Simulation summary

Q: What does r²SCAN+rVV10 give for MeOH adsorbed on bare β-Si3N4(0001) (coverage 0.67 per nm², reacted: split into CH3O (on Si) and H (on N), 1 O-H bond opened) (remark: the surface is metastable, as it has a lower form)?
A: The summed Bader charge over the original adsorbate atoms is -0.42 e and the vacuum-level change caused by the adsorbate is -0.28 eV.

Task: estimate the r²SCAN+rVV10 result for the XeF2 adsorption complex on fully NH-terminated TiN(111), the NH sitting in the following N layer positions (coverage 1.08 per nm², reacted: split into Xe (unbound) and 2 × F (on Ti), 2 Xe-F bonds opened) (remark: an idealized termination).
Answer: summed Bader charge over the original adsorbate atoms -1.39 e and adsorption-induced work function change 1.46 eV

Q: What does r²SCAN+rVV10 give for HF adsorbed on the clean MgO(100) surface (coverage 0.71 per nm², reacted: split into F (on Mg) and H (on O), 1 F-H bond opened)?
A: The summed Bader charge over the original adsorbate atoms is -0.22 e and the vacuum-level change caused by the adsorbate is 0.53 eV.

Q: What does r²SCAN+rVV10 give for XeF2/θ-TaN(0001), bare Ta termination (coverage 1.12 per nm², reacted: split into Xe (on Ta) and 2 × F (on Ta), 2 Xe-F bonds opened) (remark: the surface is metastable, as it has a lower form)?
A: The summed Bader charge over the original adsorbate atoms is -1.56 e and the adsorption-induced work function change is -0.65 eV.

Q: What does r²SCAN+rVV10 give for trisilylamine adsorbed on bare RuAl(110) (coverage 1.00 per nm², reacted: split into Si3NH4 (on Al and Ru) and 5 × H (on Ru), 5 Si-H bonds opened)?
A: The summed Bader charge over the original adsorbate atoms is -1.75 e and the adsorption-induced work function change is 0.30 eV.

Q: What does r²SCAN+rVV10 give for adsorbed HCl on a bare monoclinic HfO2 (001) surface (coverage 0.95 per nm², reacted: split into Cl (on Hf) and H (on O), 1 Cl-H bond opened) (remark: the surface is metastable, as it has a lower form)?
A: The summed Bader charge over the original adsorbate atoms is -0.07 e and the vacuum-level change caused by the adsorbate is 0.27 eV.

Task: estimate the r²SCAN+rVV10 result for trisilylamine adsorbed on bare Ir(111) (coverage 0.98 per nm², reacted: split into Si3NH3 (on Ir) and 6 × H (on Ir), 6 Si-H bonds opened).
Answer: summed Bader charge over the original adsorbate atoms 2.64 e and adsorption-induced work function change -0.96 eV

Q: What does r²SCAN+rVV10 give for AlHMe2 adsorbed on bare Co(0001) (coverage 1.19 per nm², reacted: split into AlCH3 (on Co), H (on Co) and CH3 (on Co), 1 Al-H and 1 Al-C bonds opened)?
A: The summed Bader charge over the original adsorbate atoms is 0.32 e, the adsorption-induced work function change is -0.79 eV and the adsorbate spin magnetic moment from Hirshfeld partitioning (absolute value) is 0.16 μ_B.

Task: estimate the r²SCAN+rVV10 result for F2 on AlN(0001) with 75% of top Al sites capped by NH2 and 25% by NH3 (coverage 1.00 per nm², reacted: split into HF (with H from the surface, unbound) and F (on Al), 1 F-F bond opened) (remark: the slab has an unscreened polarization field).
Answer: summed Bader charge over the original adsorbate atoms -1.68 e and vacuum-level change caused by the adsorbate 0.74 eV

Task: estimate the r²SCAN+rVV10 result for Cl2 adsorbed on bare Mo(110) (coverage 0.89 per nm², reacted: split into 2 × Cl (on Mo), 1 Cl-Cl bond opened).
Answer: summed Bader charge over the original adsorbate atoms -1.29 e and adsorption-induced work function change -0.14 eV

Task: estimate the r²SCAN+rVV10 result for trimethylindium (TMIn) adsorbed on a bare Ru(0001) slab (coverage 0.99 per nm², reacted: split into InCH3 (on Ru) and 2 × CH3 (on Ru), 2 In-C bonds opened).
Answer: summed Bader charge over the original adsorbate atoms -0.32 e and adsorption-induced work function change -1.01 eV

Task: estimate the r²SCAN+rVV10 result for HF adsorbate on monoclinic ZrO2(001) bearing 7.5 bridging F per nm² from fluorination (coverage 0.93 per nm², reacted: split into F (on Zr) and H (on O), 1 F-H bond opened).
Answer: summed Bader charge over the original adsorbate atoms -0.08 e and vacuum-level change caused by the adsorbate 0.05 eV

Task: estimate the r²SCAN+rVV10 result for trimethylindium (TMIn) adsorbed on a bare W(110) slab (coverage 0.88 per nm², reacted: split into InCH3 (on W) and 2 × CH3 (on W), 2 In-C bonds opened).
Answer: summed Bader charge over the original adsorbate atoms -1.05 e and adsorption-induced work function change -0.83 eV

Task: estimate the r²SCAN+rVV10 result for the HF + bare rutile SnO2(110) system (coverage 0.78 per nm², reacted: split into F (on Sn) and H (on O), 1 F-H bond opened).
Answer: summed Bader charge over the original adsorbate atoms -0.10 e and vacuum-level change caused by the adsorbate 0.03 eV

Q: What does r²SCAN+rVV10 give for GaMe2Cl adsorbed on bare Cu(111) (coverage 1.14 per nm², reacted: split into GaC2H6 (on Cu) and Cl (on Cu), 1 Ga-Cl bond opened)?
A: The summed Bader charge over the original adsorbate atoms is -0.35 e and the adsorption-induced work function change is -0.29 eV.

Task: estimate the r²SCAN+rVV10 result for HCl on the unpassivated (10-10) face of wurtzite ZnO (coverage 0.75 per nm², reacted: split into Cl (on Zn) and H (on O), 1 Cl-H bond opened).
Answer: summed Bader charge over the original adsorbate atoms -0.04 e and vacuum-level change caused by the adsorbate 0.11 eV

Task: estimate the r²SCAN+rVV10 result for GeH4 adsorbed on bare Ta(110) (coverage 0.81 per nm², reacted: split into GeH (on Ta) and 3 × H (on Ta), 3 Ge-H bonds opened).
Answer: summed Bader charge over the original adsorbate atoms -2.56 e and adsorption-induced work function change -0.07 eV

Task: estimate the r²SCAN+rVV10 result for Cl2/CoSi2(111), clean surface, Si-Co-Si trilayer termination (coverage 0.91 per nm², reacted: split into 2 × Cl (on Co and Si), 1 Cl-Cl bond opened).
Answer: summed Bader charge over the original adsorbate atoms -1.35 e and adsorption-induced work function change -0.18 eV

Q: What does r²SCAN+rVV10 give for Cl2 adsorbed on bare Si(100), with buckled dimers (p(2×2)) (coverage 0.85 per nm², reacted: split into 2 × Cl (on Si), 1 Cl-Cl bond opened)?
A: The summed Bader charge over the original adsorbate atoms is -1.55 e and the vacuum-level change caused by the adsorbate is 0.25 eV.

Task: estimate the r²SCAN+rVV10 result for Br2 adsorbed on the clean Rh(111) surface (coverage 1.01 per nm², reacted: split into 2 × Br (on Rh), 1 Br-Br bond opened).
Answer: summed Bader charge over the original adsorbate atoms -0.57 e and adsorption-induced work function change -0.23 eV

Q: What does r²SCAN+rVV10 give for Al(CH3)2Cl/Ni(111) (clean surface) (coverage 1.20 per nm², reacted: split into AlCH3Cl (on Ni) and CH3 (on Ni), 1 Al-C bond opened)?
A: The summed Bader charge over the original adsorbate atoms is 0.34 e, the adsorption-induced work function change is -0.34 eV and the adsorbate spin magnetic moment from Hirshfeld partitioning (absolute value) is 0.04 μ_B.

Q: What does r²SCAN+rVV10 give for SiH2Cl2 adsorbed on the clean Pd(111) surface (coverage 0.95 per nm², reacted: split into SiCl2 (on Pd) and 2 × H (on Pd), 2 Si-H bonds opened)?
A: The summed Bader charge over the original adsorbate atoms is 0.53 e and the adsorption-induced work function change is 0.11 eV.

Q: What does r²SCAN+rVV10 give for atomic O adsorbed on α-cristobalite SiO2(101) with 4.9 OCH3 per nm² (coverage 0.61 per nm², reacted: OH (with H from the surface, on C))?
A: The summed Bader charge over the original adsorbate atoms is -1.18 e, the vacuum-level change caused by the adsorbate is 0.28 eV and the adsorbate spin magnetic moment from Hirshfeld partitioning (absolute value) is 0.00 μ_B.

Task: estimate the r²SCAN+rVV10 result for MeSO3H adsorbed on bare RuO2(110) (coverage 0.85 per nm², reacted: split into CH3SO3 (on Ru) and H (on O), 1 O-H bond opened) (remark: the slab's magnetism is unchecked; the slab's magnetism is probably much exaggerated).
Answer: summed Bader charge over the original adsorbate atoms 0.02 e, adsorption-induced work function change -0.44 eV and adsorbate spin magnetic moment from Hirshfeld partitioning (absolute value) 0.08 μ_B